Calculated properties

Within harmonic phonons (r2SCAN+U, with PBEsol's Born charges), pyrochlore gadolinium titanate (element: Gd) is found to have a lowest optical phonon frequency at Γ from r2SCAN+U (negative if imaginary) of 28 1/cm, a highest Γ-point phonon frequency without LO-TO splitting (r2SCAN+U) of 767 1/cm, a lowest phonon frequency at cell-doubling wave vectors (r2SCAN+U, negative if imaginary) of 29 1/cm, a frequency of the most unstable phonon mode from r²SCAN+U (negative, or 0 if all modes are stable) of 0 1/cm, a highest r2SCAN+U phonon frequency of 794 1/cm and a r²SCAN+U mean phonon frequency ⟨ω⟩ of 336 1/cm.

Within r2SCAN+U, orthorhombic Fe4O5 [No. 63] is found to have a magnetic moment of 0.00 Bohr magnetons per atom.

monoclinic CuAgSb2S4 [No. 11] was studied in r2SCAN with the gap of HSE06, with independent particles, where its largest principal refractive index at 1550 nm equals 3.28.

Within r2SCAN, for one domain at 0 K, orthorhombic WMg3N4 [No. 31] is found to have a magnitude of the longitudinal piezoelectric coefficient d33 along c of 14.3 pC/N.

orthorhombic Ga2KCsO4 [No. 61] was studied in r2SCAN+rVV10, where its calculated energy gap equals 3.63 eV.

rhombohedral ordered GeTe0.75Se0.25 [No. 166] was studied in r2SCAN+rVV10, where its K0 equals 28 GPa.

tetragonal GaIn4Ru20Sc15 [No. 87] was studied in r²SCAN, where its K0 equals 162 GPa.

Within r2SCAN+rVV10, NaBiW2O8 [I-4] is found to have a formation energy of -2.20 eV/atom.

Within r²SCAN, rhombohedral NbHfCd2O6 [No. 148] is found to have a volume per atom of 15.6 Å^3/atom.

Within r²SCAN, tetragonal PtLi3Ge2 [No. 141] is found to have a formation energy of -0.58 eV/atom.

trigonal ZnGeTeO6 [No. 149] was studied in Boltzmann equation in r2SCAN, where its ratio of coherence conductivity κc to total lattice thermal conductivity κL at 300 K (BTE with the r2SCAN functional) equals 3.23 %, its lattice thermal conductivity anisotropy ratio κ_max/κ_min at 300 K (BTE, r2SCAN) equals 1.64, its 300 K lattice thermal conductivity (LTC) in the lowest-κ direction from r2SCAN Boltzmann transport calculations equals 5.38 W/m·K, its mean relative phonon linewidth at 300 K (BTE, r2SCAN) equals 1.55 % and its BTE-calculated mean phonon thermal conductivity κph at 300 K using the r²SCAN functional equals 7.67 W/m·K.

Within SCAN, Ba3GaTe4I [I4/mcm] is found to have a density ρ of 5.51 g cm⁻³.